Simulation summary

HSE06 hybrid DFT gives Na2Mg6(CO3)7 (P-3) a total magnetic moment per atom of 0.0 μB per atom.
r2SCAN+U+rVV10 predicts that Ni3SnO5 (No. 14) has a total magnetic moment per atom of 0.0 μB per atom.
r2SCAN meta-GGA predicts that Ti15TaN16S8 (P3m1) has a total magnetic moment per atom of 0.0 μB per atom.
r2SCAN+U gives Mn2MoO6 (No. 136) a total magnetic moment per atom of 0.9 μB per atom.